First-principles data

wurtzite GaN (P6$_3$mc), Fe-N pair (Fe$_{Ga}$–N$_{i}$), charge -1, spin 3/2, about Cs symmetry, nucleus: N with 1 N at 1.39 Å, 2 Ga at 1.86 to 2.03 Å and 1 Fe at 1.91 Å, part of the defect, 1.91 Å from the atom with the most spin, mean of 2 alike by DD-PBE0 on HSE06 geometries => isotropic ¹⁴N hfcc 0.83 MHz, dipolar hyperfine coupling T of ¹⁴N (A∥ = A$_{iso}$ + 2T) -2.45 MHz, ¹⁴N nuclear quadrupole coupling constant -3.60 MHz, Voronoi spin population of the atom -0.101 electrons
wurtzite AlN, Zn-Zn pair (ZnAl–ZnAl), charge +1, spin 3/2, about Cs symmetry, nucleus: N with 3 Al at 1.87 to 1.91 Å and 1 Zn at 1.98 Å, 3.26 Å from the atom with the most spin, mean of 2 alike by DD-PBE0 on HSE06 geometries => isotropic ¹⁴N hfcc 2.95 MHz, dipolar hyperfine coupling T of ¹⁴N (A∥ = A$_{iso}$ + 2T) 3.72 MHz, ¹⁴N nuclear quadrupole coupling constant 2.39 MHz, Voronoi spin population of the atom 0.246 electrons